Q: What does HSE06 on r²SCAN geometries give for a Ga atom (bonded to 4 O; 2.43 Å from the defect) at an O vacancy holding two H (charge +2; as one H on metal and a hydroxyl; the missing O was bonded to 2 Ga and 1 Zn; nearest metals Ga at 1.7 Å, Ga at 1.9 Å, In at 4.0 Å, Ga at 4.0 Å and Zn at 4.2 Å) in amorphous InGaZnO4 of low density (5.24 g/cm³) (remark: such values missed their lab check; a learned potential made the glass)?
A: The ⁷¹Ga C_Q is 9.8 MHz.

Q: What does HSE06 on r²SCAN geometries give for a Ga atom (bonded to 4 O at 1.81 to 1.92 Å) (the lower in coupling of 2 such) in amorphous In-Ga-Zn oxide (In:Ga:Zn = 2:1:1) (defect-free, quenched sample 5) (remark: such values missed their lab check; a learned potential made the glass)?
A: The ⁷¹Ga C_Q is -19.1 MHz.

Task: estimate the LAK on r²SCAN geometries result for a Ga atom (bonded to 4 O; 2.97 Å from the defect) at interstitial H (charge -1; as a hydroxyl; nearest metals In at 2.6 Å, In at 2.8 Å, In at 2.8 Å, In at 2.9 Å and Ga at 3.0 Å) in amorphous In-Ga mixed oxide with a molar In-to-Ga ratio of 3:1 (remark: such values missed their lab check; a learned potential made the glass; the structure isn't a minimum in HSE06; it may ionize in a larger cell; metals trap two of the electrons, and in HSE06 such forms are almost never as stable as charge +1; includes a lasting rearrangement of the glass).
Answer: ⁷¹Ga C_Q 15.0 MHz

Task: estimate the r²SCAN result for a Ga atom (bonded to 5 O; 3.49 Å from the defect) at an O vacancy holding two H (charge +2; as one H on metal and a hydroxyl; the missing O was bonded to 2 In, 1 Ga and 1 Zn; nearest metals Zn at 1.9 Å, In at 2.2 Å, Ga at 2.4 Å, In at 2.6 Å and Zn at 3.2 Å) in a-InGaZnO (In:Ga:Zn = 2:1:2) (remark: such values missed their lab check; a learned potential made the glass; the sign means little, as η is near 1).
Answer: ⁷¹Ga C_Q 24.9 MHz and electric-field-gradient (EFG) asymmetry η 0.98

Q: What does LAK on r²SCAN geometries give for a Ga atom (bonded to 4 O at 1.81 to 1.90 Å) in a-InGaZnO (In:Ga:Zn = 3:2:1) (defect-free, quenched sample 2) (remark: such values missed their lab check; a learned potential made the glass)?
A: The ⁷¹Ga C_Q is 17.7 MHz.

Q: What does HSE06 on r²SCAN geometries give for a Ga atom (neighbours O at 1.82, 1.83, 1.91 and 1.99 Å; nearest metal Zn at 2.89 Å; 2.32 Å from the defect) at an O vacancy (charge +2; the missing O was bonded to 2 In, 1 Ga and 1 Zn; nearest metals In at 2.0 Å, Zn at 2.3 Å, Ga at 2.3 Å, In at 2.7 Å and In at 3.4 Å) in amorphous In-Ga-Zn oxide (In:Ga:Zn = 4:2:3) (remark: such values missed their lab check; a learned potential made the glass; the structure isn't a minimum in HSE06)?
A: The ⁷¹Ga C_Q is -28.2 MHz and the electric-field-gradient (EFG) asymmetry η is 0.57.

Q: What does r²SCAN give for a Ga atom (bonded to 4 O; 2.53 Å from the defect) at an O vacancy (charge +2; the missing O was bonded to 1 Ga and 2 Zn; nearest metals Zn at 2.1 Å, Ga at 2.5 Å, Zn at 2.5 Å, Ga at 2.6 Å and Ga at 3.7 Å) in amorphous Ga-Zn mixed oxide with a molar Ga-to-Zn ratio of 1:2 (remark: such values missed their lab check; a learned potential made the glass; the sign means little, as η is near 1)?
A: The ⁷¹Ga C_Q is 20.4 MHz and the electric-field-gradient (EFG) asymmetry η is 1.

Task: estimate the r²SCAN with semicore states result for a Ga atom (bonded to 4 O at 1.77 to 2.00 Å) in amorphous-phase Ga2O3 (defect-free, quenched sample 4) (remark: such values missed their lab check; a learned potential made the glass).
Answer: ⁷¹Ga C_Q -36.0 MHz